Simulation summary

[SevenNet-l3i5 (machine-learned potential)] FeMnCdPb intermetallic (P4mm): elastic constant C11 = 90.65 GPa, elastic constant C12 = 94.19 GPa, elastic constant C13 = 78.25 GPa, elastic constant C33 = 135.2 GPa, elastic constant C44 = 23.15 GPa
[MACE-MPA-0 (machine-learned potential)] lanthanum lutetium oxide (LaLuO₃) (P3m1): elastic constant C11 = 169.3 GPa, elastic constant C12 = 150.2 GPa, elastic constant C13 = 74.77 GPa, elastic constant C33 = 147.1 GPa, elastic constant C44 = 49.55 GPa
[PET-OMat-S (machine-learned potential)] NiCuAl₃ intermetallic (I4mm): elastic constant C11 = 142.5 GPa, elastic constant C12 = 92.88 GPa, elastic constant C13 = 99.06 GPa, elastic constant C33 = 122.3 GPa, elastic constant C44 = -33.04 GPa
[SevenNet-l3i5 (machine-learned potential)] hafnium tantalum niobium silicide (HfTaNbSi₃) (I4mm): elastic constant C11 = 219.8 GPa, elastic constant C12 = 207.2 GPa, elastic constant C13 = 38.44 GPa, elastic constant C33 = 384.6 GPa, elastic constant C44 = -11.34 GPa